Computed values

Q: What does vdW-DF2 give for BaCu2Si in #160?
A: The theoretical energy band gap is 0.00 eV.

Task: estimate the HSE06 result for LaMnP2Ru in #119.
Answer: theoretical energy band gap 0.00 eV

Q: What does HSE06+D3 give for CO2 in P42/mnm (at 2 GPa)?
A: The theoretical energy band gap is 8.42 eV.

Task: estimate the HSE06 result for AuPd2Pt in #123.
Answer: theoretical energy band gap 0.00 eV

Q: What does HISS give for Al3NbRu4 in #65 (-1.6% biaxial strain in the (100) plane)?
A: The theoretical energy band gap is 0.00 eV.

Task: estimate the HSE06 result for CaH2S2 in #164.
Answer: theoretical energy band gap 4.54 eV

Q: What does HSE06+D3(BJ) give for C6H2B2F2Se4 in #2?
A: The theoretical energy band gap is 3.88 eV.

Task: estimate the HSE06+D3 result for AlGaTe2 in Cm (+1.5% biaxial strain in the (001) plane).
Answer: theoretical energy band gap 1.26 eV

Task: estimate the DSH result for Ga3N8Sc5 in #65.
Answer: theoretical energy band gap 2.00 eV

Q: What does r2SCAN+D3(BJ) give for Hf4S2Se10TiZr in #1 (+1% biaxial strain in the (001) plane)?
A: The theoretical energy band gap is 0.56 eV.

Q: What does HSE06 give for Ba2S5SnSr2 in #1 (P1 order with 56% unlike pairs)?
A: The theoretical energy band gap is 2.36 eV.

Q: What does GW (G0W0 from HSE06) give for C6H14N4O4S2 in #2 (at 2 GPa)?
A: The theoretical energy band gap is 5.76 eV.

Task: estimate the PBEsol+SOC result for Fe2S3 in #163.
Answer: theoretical energy band gap 0.00 eV

Q: What does HSE06 give for Ag9NTe3 in #221?
A: The theoretical energy band gap is 0.00 eV.

Q: What does SCAN0 give for I6MgPb2 in #12?
A: The theoretical energy band gap is 4.10 eV.

Q: What does TM give for MoS4Se2Sn2 in #12?
A: The theoretical energy band gap is 0.00 eV.